Within rev-vdW-DF2//r²SCAN+rVV10, the reaction O-H* + SiMe3(NMe2) → O-SiMe3* + HNMe2 (first ligand exchange) on TiN(111), with a full layer of O in the places of the next N, and H on one O in three (0.93 nm² cell) (remark: r2SCAN+rVV10 missed its lab check on barriers; a higher saddle may lie on the way; the saddle covers only a later part of the step; the saddle covers only part of the step) is found to have a ΔE‡_rev (adsorbed products) of 1.48 eV.
The etch step CF3I(g) → CF3 (on 1 O) + I (on 2 Hf), with the surface's O-Hf and Hf-O formed, and O-Hf and Hf-O parted (CF3I breaking its C-I bond) on adsorbate-free m-HfO$_2$(001) (periodic surface cell, 1.06 nm² in area) was studied in r²SCAN+rVV10 (remark: the surface is metastable, as it has a lower form), where its r(I-C) at the TS, bond broken equals 2.57 Å and its lower-bound estimate of the imaginary harmonic frequency at the transition state equals 252 cm^-1.
Within ωB97M-V//ωB97X-D3(BJ), the gas-phase protolysis Pt(MeCp)(CH3)(OH)2 + H2O → Pt(MeCp)(OH)3 + CH4 (remark: this method missed its lab check on activation energies) is found to have a H(TS) − H(separated reactants) at 298 K on the singlet (S = 0) surface of 201.0 kJ/mol.
the gas-phase oxygen transfer NiCl2 + N2O → NiOCl2 + N2 was studied in CCSD(T)//ωB97X-D3(BJ) (remark: the same calculation in ωB97M-V missed its lab check on transition metals' reaction enthalpies; a large T1 diagnostic), where its H(products) − H(reactants) at 298 K equals 54.7 kJ/mol.
Ni$_3$Sn$_4$ (space group No. 12) (Ni$_3$Sn$_4$-type structure, b < c < a setting, β = 105°, uniaxial tension along [100], all other stress components relaxed) was studied in RPBE (remark: the same calculation in r2SCAN missed its lab check), where its ideal tensile strength (first maximum of the true stress) equals 9.26 GPa.
An O atom (bonded to 1 H at 0.97 Å and 3 Hf at 2.10 to 2.67 Å; bonded to the added H; 2.7 Å into the amorphous HfO2 from the interface) at interstitial H (charge +1; 1.7 Å into the amorphous HfO2 from the interface) in a stack of single-layer WSe$_2$ with an amorphous HfO$_2$ overlayer was studied in HSE06 on HSE06+D3(BJ) geometries (remark: one small model of the interface; includes a wider rearrangement of the stack), where its ground-state IAO charge of O equals -0.78 e.
The As$_\text{O}$ defect in alpha-Al$_2$O$_3$ (space group No. 167) (total magnetic moment 1 μB for q = 0 and 0 μB for q = -1) was studied in DD-r²SCAN (remark: such values missed their lab check), where its structural relaxation energy of the q = 0 state from the atomic positions of the q = -1 state equals 1.21 eV, its S (q = 0, from the q = -1 geometry) equals 17, its effective phonon energy ħΩ in charge state 0, along the 0/-1 configuration coordinate equals 62 meV, its structural relaxation energy of the q = -1 state from the atomic positions of the q = 0 state equals 1.23 eV, its S (q = -1, from the q = 0 geometry) equals 17 and its effective phonon energy ħΩ in charge state -1, along the 0/-1 configuration coordinate equals 64 meV.
Within LC-ωPBE-D3(BJ)/SMD//B3LYP-D4, hydrolysis of the W–O bond in the WO$_3$ cluster model WO$_2$(OH)-OWO$_2$OH by H2O in aqueous solution (hydrolysis in pure water, 3 additional explicit water molecules) (remark: this method missed its lab check; the metal has fewer neighbors than in many solids, so may react far more easily than its film; the metal may hold too few waters; ωB97M-V's barriers on metals are below measured ones; forms with a further bridge, which can be much lower, were left out) is found to have a Gibbs energy of activation at 25 °C taken as the largest increase from the reactants or any preceding minimum of 36.9 kJ/mol and a log₁₀(k$_{TST}$/s⁻¹) per bond (pure H₂O, 25 °C) of 6.3.
Within PBE0-D3(BJ)/SMD//B3LYP-D4, aqueous F⁻ attack on the Si-H bond of Si(SiH$_3$)$_2$(OH)-H, a cluster model of silicon, in the presence of NH$_4$⁺ (microsolvated by 3 additional H2O, c(preassociated etchant) = 1 mol/L, associative path) (remark: this method missed its lab check; the change with temperature is unreliable) is found to have a lg(k/s⁻¹) per bond from Eyring theory at 80 °C and c(preassociated etchant) = 1 mol/L of 1.8.
Within harmonic transition-state theory on RPBE//rev-vdW-DF2, the cleavage of N$_2$H$_4$* into NH$_2$NH* and H* on the (0001) face of ruthenium predosed with 3.1 Me-amd per square nanometre (1.59 nm² cell, Me-amd: N,N'-dimethylacetamidinate) (remark: the reactant is unbound in this method, so this means little) is found to have a base-10 logarithm of the forward reaction rate constant in s⁻¹ at 200 °C of 5.8, a base-10 logarithm of the forward reaction rate constant in s⁻¹ at 300 °C of 7.1 and a base-10 logarithm of the forward reaction rate constant in s⁻¹ at 400 °C of 8.0.
Within r²SCAN+rVV10, EtSH adsorbed on fluorinated monoclinic ZrO2(001), with 7.5 bridging F per nm² (coverage 0.93 × 10¹⁴ cm⁻², molecular state) (remark: not checked against measurements) is found to have an energy of adsorption, negative when adsorption is favorable of -1.13 eV.
Within RPBE//r²SCAN+rVV10, the etch step (*N)2(*NH)Si(OH) + HF(g) + HF(g) → (*N)(*NH)SiF(OH) + *NH + HF(g) (HF breaking the Si-N back bond (to *N), with a second HF as the proton's relay) on β-Si$_3$N$_4$(0001) with OH and NH coverages of 6.0 and 6.0 nm⁻² (simulation box with 1.50 nm² in-plane area) (remark: r2SCAN+rVV10 missed its lab check on barriers; a higher saddle may lie on the way; the saddle may be that of another motion; the surface is metastable, as it has a lower form) is found to have a ΔE‡ relative to the adsorbed reactants of 1.29 eV, an energy of the transition state with respect to the infinitely separated reactants of 0.82 eV and a ΔE‡_rev (adsorbed products → TS) of 0.41 eV.
Within r²SCAN ΔSCF on r²SCAN+rVV10 geometries, a Mg atom (in C5H5MgO3; bonded to C, and to 4 O of the surface) of the adsorbed product of the step O-Mg(C5H5)* + O3 → O-Mg(C5H5O3)* (earlier: MgCp2 binds at O-H and loses Cp as CpH) on α-cristobalite SiO$_2$(101) slab with single (Q3) silanols at a coverage of 4.9 nm⁻² (coverage = 0.61/nm2) (remark: its lab check passed, but had no case like this; its calibration, in a metal, may not carry over; the product may have lower forms) is found to have a Mg 2p3/2 BE (vs. E$_{vac}$ of the adsorbate-free surface, one-point calibration to experiment) of 55.91 eV.
The etch step (*Si)2(*SiCl)SiCl + HCl(g) → (*Si)(*SiCl)SiCl2 + *SiH (HCl breaking the Si-Si back bond; doped with P; P in place of a subsurface Si, two bonds from the site) on Cl-Si(100) surface (2×1, 1 Cl on each dimer atom) (simulation box with 1.18 nm² in-plane area) was studied in rev-vdW-DF2//r²SCAN+rVV10 (remark: not checked against measurements; a state is metallic, and so sensitive to the k-mesh), where its adsorption energy E$_{ads}$ before reaction (negative = exothermic) equals -0.11 eV and its energy of reaction from isolated reactants to product at the most favorable site sampled equals 0.08 eV.
Within r²SCAN on HSE06 geometries, the (F$_\text{i}$–B$_\text{C}$) defect complex in 4H-SiC (space group No. 186) (4H polytype, charge -1, spin 1/2, on the quasi-cubic site of C, about Cs symmetry, nucleus: C with 4 Si at 1.87 to 1.89 Å, 3.02 Å from the atom with the most spin, mean of 2 alike) (remark: this charge is never the stable one) is found to have an atomic spin population (Voronoi partitioning) of 0.032 electrons.
A gain peak (mostly the rock of CH3 bonded to N) in the infrared difference spectrum (after less before, reacting groups only, field normal to the surface, 20 cm-1 line width) of the step SiMe3(NMe2) → SiMe3* + NMe2* on adsorbate-free Ge(100) with tilted dimers in a p(2×2) arrangement (computational cell 1.3 nm² in area) was studied in r²SCAN+rVV10 (remark: not checked against measurements; the product may have lower forms), where its increase in I$_{IR}$ per cell, reported as one line of the same peak amplitude equals 2.0 km/mol.